{"compound": "Y2CoAgBi2 (11-20)", "space_group": "R3m", "system": "slab thickness = 9.3 Å", "method": "GGA-PBEsol", "ionization energy [eV]": 3.69}
{"compound": "La4S5O", "space_group": "Cm", "system": "(010) surface, 8.6 Å film", "method": "GGA-PBE", "ionization energy [eV]": 4.46}
{"compound": "wurtzite zinc monosulfide (11-20)", "space_group": "P63mc", "system": "slab thickness = 7.7 Å", "method": "HSE06@PBE", "ionization energy [eV]": 7.06, "experimental value": "ZnS (phase not stated): ionisation energy = 7.5 eV"}
{"compound": "Sn2GeSeTe2 (11-20)", "space_group": "P3m1", "system": "slab thickness = 6.5 Å", "method": "WC", "ionization energy [eV]": 4.67}
{"compound": "wurtzite gallium(III) antimonide (10-10)", "system": "slab thickness = 11.2 Å", "method": "r²SCAN", "ionization energy [eV]": 4.67, "experimental value": "GaSb (F-43m): ionisation energy = 4.91 eV"}
{"compound": "Na4H3F", "space_group": "P4/mmm", "system": "(110) surface, 4.7 Å film", "method": "GGA-PBE", "ionization energy [eV]": 4.29}
{"compound": "Ge2STe (0 1 0)", "space_group": "Cm", "system": "slab thickness = 4.0 Å", "method": "HSE03", "ionization energy [eV]": 5.32}
{"compound": "BaSrZn2O2S2 (0 1 0)", "space_group": "Amm2", "system": "slab thickness = 9.6 Å", "method": "GGA-PBEsol", "ionization energy [eV]": 4.69}
{"compound": "CsRbSiBrI5 (0 1 0)", "space_group": "Imm2", "system": "slab thickness = 4.0 Å", "method": "GGA-PBEsol", "ionization energy [eV]": 5.49}
{"compound": "1T-hafnium(IV) selenide", "system": "ultrathin sheet, 4L", "method": "rev-vdW-DF2", "ionization energy [eV]": 5.62}
{"compound": "Cd4SSeTe2 (11-20)", "space_group": "R3m", "system": "slab thickness = 4.4 Å", "method": "r²SCAN", "ionization energy [eV]": 5.84}
{"compound": "Zn5S3Se2 (11-20)", "space_group": "R3m", "system": "slab thickness = 7.9 Å", "method": "GGA-PBE", "ionization energy [eV]": 5.97}
{"compound": "GeP", "space_group": "C2/m", "system": "sheet, 1 layer", "method": "HSE", "remark": "doubtful: the result may owe much to the strain of another method's geometry", "ionization energy [eV]": 5.89}
{"compound": "caesium triiodide (CsI3)", "space_group": "Pnma", "system": "(0 0 1) surface plane, slab thickness = 5.2 Å", "method": "HSE", "ionization energy [eV]": 6.85}
{"compound": "SnSi2", "space_group": "C2/m", "system": "(100) surface, 18.5 Å film, hydrogen-capped", "method": "HSE", "ionization energy [eV]": 4.76}
{"compound": "WMoSeTe3", "space_group": "Pm", "system": "ultrathin sheet, 3L", "method": "PBE0@PBE", "remark": "doubtful", "ionization energy [eV]": 5.49}